| formula | space group | case | functional | remark | density of states N(E) averaged over approximately E_F ± 0.2 eV [states/eV per atom] |
|---|---|---|---|---|---|
| CuF₂K | P4/mmm, no. 123 | - | r2SCAN+D3(BJ) | doubtful | 0.098 |
| Co₂Nb₃NiSi₃ | P3m1, no. 156 | on the lattice of V3Co2NiSi3 | r2SCAN meta-GGA | - | 0.489 |